Calculated properties

Sc4AlN5 (space group Immm, orthorhombic); HSEsol; calculated band gap Eg 1.19 eV
Nb (space group Im-3m, cubic), (110) slab, 11.7 Å thick film; DFT (LDA); calculated band gap Eg 0.00 eV [measured: bulk Nb (Im-3m): band gap = 0 eV (a metal, no gap)]
rock-salt ZnO, (001) slab, 8.7 Å thick film; HSE06@PBE; calculated band gap Eg 2.35 eV [measured: bulk ZnO (wurtzite, P63mc): band gap = 3.35 eV (300 K, direct)]
Ti2RuCu (space group P4/mmm); DFT-PBEsol; calculated band gap Eg 0.00 eV